We ran r2SCAN on Ca3Pd3In in Cmcm and found that its unscreened free-carrier plasma energy ħω_p is 3.60 eV, its minimum unscreened plasma energy over polarizations is 2.91 eV, its lowest plasmon energy is 9.84 eV, its Q_LSP (−ε′/ε″) at 633 nm is 0.98, its α_s (opaque sample) is 35 % and its luminous transmittance of a 10 nm thick film is 47 %.
When B2 Mn5 Mo1 W2 in No. 127 is calculated with r2SCAN, the mean net atomic charge of W from Bader analysis is 0.44 e, the mean net atomic charge of Mo from Bader analysis is 0.08 e, the mean net atomic charge of Mn from Bader analysis is 0.21 e and the mean net atomic charge of B from Bader analysis is -1.00 e.
When Ge3 Mg1 Sr1 in No. 63 is calculated with r2SCAN, the mean net atomic charge of Sr from Bader analysis is 1.38 e, the mean net atomic charge of Mg from Bader analysis is 1.57 e and the mean net atomic charge of Ge from Bader analysis is -0.99 e.
When Sr2Au3Sn5 in Ibam is calculated with r2SCAN, the Au–Sn nearest-neighbor distance is 2.66 Å and the Sr–Sn nearest-neighbor distance is 3.45 Å.
When Ba4TiIr2O10 in Cmc21 is calculated with r2SCAN with spin–orbit coupling, the spin splitting ΔE_VB is 75 meV, the magnitude of the conduction-band spin splitting is 18 meV and the conduction-band spin-splitting coefficient α is 0.12 eV Å.
When DyNiGa in Pnma is calculated with r2SCAN, the C_abs/V of a small sphere in water (400–700 nm) is 19 μm²/μm³ and the C_abs/V of a small sphere in water (700–1350 nm) is 5.9 μm²/μm³.
We ran r2SCAN on Ir1 O12 Pu3 Rb2 in No. 5 and found that its m(Ir) is -0.54 μ_B.
We ran r2SCAN on Sc12Fe6Bi in Im-3 and found that its NN Fe–Fe separation is 2.12 Å, its Sc–Fe nearest-neighbor distance is 2.52 Å and its Sc–Bi nearest-neighbor distance is 3.25 Å.
When Li3GdP2 in P-3m1 is calculated with HSE06, the computed energy band gap is 0.75 eV.
We ran r2SCAN on Ag1 Ba3 O6 Pd1 in No. 167 and found that its plasma frequency is 1.06 eV, its rms Fermi velocity ⟨v_F²⟩^(1/2) is 1.37 ×10⁵ m/s, its ρ·λ is 68.7 ×10⁻¹⁶ Ω m², its lowest free-carrier plasma energy is 0.45 eV, its maximum plasma frequency is 1.72 eV and its product of bulk resistivity and mean free path (ρ_0λ) along the optimal axis is 28.5 ×10⁻¹⁶ Ω m².
We ran r2SCAN+rVV10 on C6H8MnN10O2 in No. 41 and found that its mean net atomic charge of Mn from Bader analysis is 1.57 e, its mean net atomic charge of C from Bader analysis is 1.01 e, its mean net atomic charge of O from Bader analysis is -1.27 e, its mean net atomic charge of N from Bader analysis is -0.65 e and its mean net atomic charge of H from Bader analysis is 0.18 e.
We ran r2SCAN+rVV10 on Ba8P5I in I-4 and found that its E_form is -1.41 eV atom⁻¹.